First-principles data

When brownmillerite In2Sr2O5 is calculated with r2SCAN meta-GGA (remark: no self-trapped carrier was found), the self-trapping energy of the electron polaron is 0.00 eV.
When anatase titania (space group No. 141) is calculated with r2SCAN meta-GGA (remark: no self-trapped carrier was found), the self-trapping energy of the electron polaron is 0.00 eV.
When the barium zirconium sulfide Ba2Zr3S8 (space group No. 12) is calculated with r2SCAN meta-GGA (remark: no self-trapped carrier was found), the self-trapping energy of the electron polaron is 0.00 eV and the self-trapping energy E_ST of an electron polaron on a metal or metalloid atom is 0.00 eV.
When Li5SbO5 (space group No. 12) is calculated with r²SCAN+rVV10, the self-trapping energy of the electron polaron is 0.10 eV, the depth of the electron polaron state below the conduction band minimum is 1.72 eV and the self-trapping energy E_ST of an electron polaron on a metal or metalloid atom is 0.10 eV.
When BaZn2O3 (space group Cmc21) is calculated with r2SCAN meta-GGA (remark: no self-trapped carrier was found), the self-trapping energy of the electron polaron is 0.00 eV.
When TaO2Br (space group Cmcm) is calculated with r²SCAN+rVV10 (remark: no self-trapped carrier was found), the self-trapping energy of the electron polaron is 0.00 eV.
We ran r2SCAN meta-GGA on Pr2Sn2O7 (space group Fd-3m) (remark: no self-trapped carrier was found) and found that its self-trapping energy of the electron polaron is 0.00 eV.
When the barium indium oxide Ba3In2O6 (space group No. 139) is calculated with r2SCAN meta-GGA (remark: no self-trapped carrier was found), the self-trapping energy of the electron polaron is 0.00 eV.